First-principles data

- hydroxylated β-Ga2O3(010), with 5.8 terminal OH and 5.8 bridging OH per nm², reaction OH* + MeSO3H → O3SMe* + H2O (surface group's replacement), 1.37 nm² cell: r²SCAN+rVV10 Ga–O distance for the bond formed in the reaction, in the product 1.93 angstrom
- sapphire (Al₂O₃), Li dopant on an Al site (Li_{Al}), in its lowest form at each charge: HSEsol (remark: not checked against measurements) relaxation volume of the defect with charge -1, electron chemical potential at the VBM 3.6 Å^3, defect relaxation volume in charge state -1 at EF = E_CBM -4.3 Å^3
- atomic silicon adsorbed on the Al–Sc-terminated (111) surface of Al₃Sc, 1.1 Si atoms/nm², most stable site: BEEF-vdW on rescaled rev-vdW-DF2 geometries (remark: the same calculation in rev-vdW-DF2 missed its lab check on pure metals) adsorption energy (Si taken from solid Si, negative if exothermic) -0.30 eV
- gaseous AlMe2(SMe), name: (methanethiolato)dimethylaluminium: ωB97M-V//ωB97X-D3(BJ) r_rms (added-electron orbital, anion at its optimized geometry) 2.5 angstrom
- α-quartz SiO2 [P3221], interstitial O next to interstitial O, in its lowest form at each charge: HSE06 (remark: depends on the cell's size; not checked against measurements) Ω_rel at q = 0 41.7 Å^3
- fcc Cu(100) under a thin melt-quenched SiO2 layer deposited with about 4 extra O atoms per nm², layer of 42 atoms per nm², mean of 2 samples, 102 Å² surface cell: r2SCAN (remark: a learned potential made the layer) mean Cu–O bond distance across the interface between added atoms and substrate 2.02 angstrom, mean Cu–Si bond distance across the interface between added atoms and substrate 2.90 angstrom
- third intermediate in the aqueous cleavage of the Si-N bond of Si(NH2)2(OH)-NHSiH3 (a cluster model of silicon nitride) by HF with H3O⁺, 3 further explicit waters, etchant at 1 mol/L, its parts already together, associative path; at this point: adduct: B3LYP-D4/C-PCM r(Si–N_leaving) 1.798 angstrom, new Si–F bond length 1.709 angstrom, angle between the newly bound group and the leaving group at the reaction center 174 deg
- a-InGaZnO₄ with OH coverage of 6.9 nm⁻², C atom (bonded to 2 H and C, and to O of the surface) of intact adsorbed C2H4, coverage 0.86 per nm²: HSE06 ΔSCF on r²SCAN+rVV10 geometries (remark: its lab check passed, but had no case like this; one small patch, and a learned potential made the glass; the surface is metastable, as it has a lower form; a bond of the surface opens) C 1s binding energy (referenced to the vacuum level of the adsorbate-free surface, calibrated to one measured line) 291.14 eV